First-principles data

formula & symmetry & case & functional & calculated largest energy gap near the Fermi level [eV] & calculated energy gap between occupied and unoccupied states [eV] \\
\hline
AlIn5P6 & Pmm2, No. 25 & Hg incorporated on the In sublattice (site 2 of 3), 1-in-10 replacement & HSE06 & 1.319 & 0.000 \\
Zn4Mg4S5Te3 & P3m1, No. 156 & - & DD-r2SCANH & 1.668 & 1.668 \\
ordered Hf0.75Zr0.25O2 & Pm, No. 6 & neutral Zr-on-Hf antisite (site 3 of 3), cell size N_atoms = 48 & r²SCAN & 3.776 & 3.776 \\
Hf3Ba4S10 & I4/mmm, No. 139 & - & GGA-PBEsol & 0.508 & 0.508 \\